First-principles data

r²SCAN (VASP) run on cadmium selenide (#186), selenium vacancy at the (0001) I2 stacking fault, charge 0, relative to its site in the bulk (remark: not checked against measurements) finished: site energy (0.4 Å from the fault's middle towards the anion face, in cubic stacking) = 0.021 eV, site energy (3.1 Å from the fault's middle towards the cation face, in cubic stacking) = 0.025 eV, site energy (4.0 Å from the fault's middle towards the anion face, in hexagonal stacking) = -0.006 eV, site energy (11.1 Å from the fault's middle towards the anion face, in hexagonal stacking) = 0.000 eV
RPBE//rev-vdW-DF2 run on the reaction Si3H8* → SiH3SiHSiH3* + H* on Si-terminated MnP-type RhSi(011) (axes b < a < c) precovered with 4.4 PF3 per nm², 1.58 nm² cell finished: energy of the transition state relative to the gas-phase reactant = 1.90 eV
HSE06 on r²SCAN geometries run on amorphous In-Ga oxide (In:Ga = 2:1), H atom (neighbours Ga at 1.57 Å (which has 3 O), In at 2.19 Å (5 O), In at 2.32 Å (5 O); nearest O at 2.40 and 2.58 Å) at an O vacancy holding one H (charge +1; as H on metal; the missing O was bonded to 2 In and 2 Ga; nearest metals In at 1.9 Å, Ga at 2.0 Å, In at 2.1 Å, Ga at 2.9 Å and Ga at 3.6 Å) (remark: such values missed their lab check, which had only other elements; a learned potential made the glass; includes a lasting rearrangement of the glass) finished: quadrupole coupling C_Q of ²H = 0.073 MHz, field-gradient asymmetry η = 0.34
rev-vdW-DF2 run on atomic nitrogen adsorbed on the silicon-terminated (111) surface of NiSi₂, the most weakly bound atom of an adsorbed layer of 5.9 N atoms/nm² (3 per cell), with the others left on the surface, most stable site (remark: the layer reconstructs the surface, and other reconstructions may be lower) finished: vibrational frequency of N in the fixed host (lowest of three modes) = 352 cm⁻¹, vibrational frequency of N in the fixed host (middle of three modes) = 464 cm⁻¹, vibrational frequency of N in the fixed host (highest of three modes) = 780 cm⁻¹
rev-vdW-DF2 run on solid Os(C11H17)(C7H5F6) (C11H17 has SMILES CCc1c(C)c(C)[c-](C)c1C, C7H5F6 has SMILES C=C(C=C([CH2-])C(F)(F)F)C(F)(F)F), molecular crystal, space group P21, 2 formula units per primitive cell, hypothetical packing copied from the Ru analogue finished: density = 2.079 g/cm³, lattice constant along the unique axis = 13.416 Å
RPBE//r²SCAN+rVV10 run on Si(111) covered by 1 ML H (one per top Si atom), etch step Cl2(g) → Cl (on a further Si) + Cl (on a further Si), with the surface's Si-Si and Si-Si parted, and Si-H formed (the first reaction of Cl2 near the Si-Si back bond of (*Si)2SiCl2; once the site has reacted with 1 HCl), 1.15 nm² cell (remark: r2SCAN+rVV10 missed its lab check on barriers; another bond may react more easily) finished: activation barrier (from the adsorbed state) = 0.72 eV, transition-state energy (relative to the separated reactants) = 0.92 eV, reverse barrier = 1.17 eV, overall barrier (largest rise from any state to a later one) = 0.92 eV
HSE06 on r²SCAN geometries run on a-InGaZnO (In:Ga:Zn = 2:1:3), Zn atom (bonded to 5 O; 3.41 Å from the defect) at an O vacancy (charge +2; the missing O was bonded to 1 In, 1 Ga and 2 Zn; nearest metals Zn at 2.1 Å, Zn at 2.3 Å, In at 2.4 Å, Ga at 2.4 Å and Zn at 3.3 Å) (remark: such values missed their lab check; a learned potential made the glass) finished: quadrupole coupling C_Q of ⁶⁷Zn = 26.0 MHz
r²SCAN ΔSCF run on non-crystalline InGaZnO₄ formed by cooling at 3 kelvin per picosecond, metal with a share of the trapped electrons at an O vacancy holding one H (charge -1; with two electrons trapped on metals) (remark: not checked against measurements; a learned potential made the glass; some sites may ionize in a larger cell; some sites include a lasting rearrangement of the glass; most sites are probably less stable than at charge +1) finished: scatter (1σ) of the core-level Ga 2p binding-energy shift (over 24 sites where that is Ga) = 0.23 eV, scatter (1σ) of the core-level In 3d binding-energy shift (over 23 sites where that is In) = 0.22 eV
RPBE//rev-vdW-DF2 run on the reaction Zr(C2H4)F3* → ZrF3* + C2H4* on Al-terminated D023-ZrAl3(110) (remark: this method puts whole depositions too far uphill) finished: reaction energy (each species adsorbed separately) = 0.29 eV
DD-PBE0 on HSE06 geometries run on w-aluminum nitride, pair made of a germanium dopant on an aluminum site and a gallium dopant on an aluminum site, charge 0, spin 1/2, about Cs symmetry, nucleus: N with 3 Al at 1.86 to 1.89 Å and 1 Ge at 1.99 Å, 1.99 Å from the atom with the most spin (remark: this charge is never the stable one) finished: isotropic ¹⁴N hyperfine coupling a = 72.0 MHz, axial ¹⁴N hyperfine coupling b (A∥ = a + 2b) = 5.57 MHz, quadrupole coupling eQVzz/h of ¹⁴N = 1.42 MHz, net spin on the atom (in its Voronoi cell) = 0.131 electrons
r²SCAN+rVV10 run on short-circuited metal-insulator-metal stack (metal: Pt(111), insulator: wurtzite AlN(0001)), 8 cation planes thick, fcc Pt strained to fit the film, single domain, with 1/3 O added for each outermost cation at its top interface, polarized away from the top interface, planes counted from the interface that the polarization points away from (remark: not checked against measurements; an electrode reconstructed; an interface reacted) finished: density of states at the Fermi level in cation plane 7 = 0.0027 per eV per cation, density of states at the Fermi level in cation plane 8 = 0.0048 per eV per cation
r²SCAN on HSE06 geometries run on HZO (#7), pair made of a lanthanum dopant on a hafnium site and an aluminum dopant on a hafnium site, polar orthorhombic phase, Hf and Zr in alternate (001) planes, charge -1, spin 1/2, about C1 symmetry, nucleus: O with 2 Hf at 2.05 to 2.13 Å and 1 Zr at 2.17 Å, 4.86 Å from the atom with the most spin (remark: this charge is never the stable one; in a test radical the isotropic part was over 25% off the all-electron value) finished: isotropic ¹⁷O hyperfine coupling a = -5.44 MHz, axial ¹⁷O hyperfine coupling b (A∥ = a + 2b) = -4.56 MHz
rev-vdW-DF2 run on Ru(MeCp)2 adsorbed on Ru(0001) precovered with 1.3 (MeCp) per nm², 1.59 nm² cell (remark: this method missed its lab check on clean surfaces) finished: adsorption energy (negative if bound) = -0.99 eV, change in adsorption energy from the clean surface (positive if weaker) = 0.31 eV
RPBE ΔSCF on r²SCAN+rVV10 geometries run on bare Cu(111) surface, C atom (bonded to H, N and 2 C; one of 2 alike) of intact adsorbed (di-sec-butylamino)silane, coverage 1.14 per nm² (remark: not checked against measurements; the hole is probably overscreened in this small cell) finished: core-level C 1s binding-energy shift (relative to C bonded to H, N and 2 C in gaseous SiH3(NsBu2), after adding the adsorbate-free surface's work function) = -0.80 eV
r²SCAN run on non-crystalline In-Ga oxide of metal composition In:Ga = 1:2, O atom (bonded to 1 In and 2 Ga; 2.83 Å from the defect) at an O vacancy holding two H (charge 0; as two H on metals; the missing O was bonded to 2 Ga; nearest metals Ga at 1.7 Å, Ga at 1.9 Å, Ga at 2.6 Å, In at 3.4 Å and In at 3.5 Å) (remark: such values missed their lab check; a learned potential made the glass; includes a lasting rearrangement of the glass) finished: quadrupole coupling C_Q of ¹⁷O = 4.98 MHz, field-gradient asymmetry η = 0.53
r²SCAN+rVV10 run on Cd adatom on free-standing single-layer hexagonal BN with a four-atom vacancy (one N plus its three nearest neighbours) whose 6 rim atoms are singly H-terminated, where it lands finished: shortest Cd-H distance = 3.18 Å